Calculated properties

With r²SCAN, we obtain for rhombohedral ordered Sc$_{0.6}$Al$_{0.4}$N (No. 166) a volume of 10.1 Å³/atom.

Calculations on orthorhombic SrAlZn$_{2}$Ga (No. 44) with WC yield a volume of 19.9 Å³/atom.

Calculations on trigonal Nb$_{2}$PtAl$_{3}$ (No. 156) with SevenNet-0 (machine-learned potential) (remark: doubtful: it relaxed to a cell whose proportions differ from the given one's by over 8%) yield a volume of 16.9 Å³/atom.

With r²SCAN, we obtain for monoclinic ordered In$_{1.5}$Ga$_{0.5}$NAs (No. 8) (biaxially strained by -1% in the (010) plane) a volume of 19.6 Å³/atom.